DFT results

Formula; Space group; Theory; Calculated band gap [eV]
LuCuSi; P63mc; HSE06; 0.00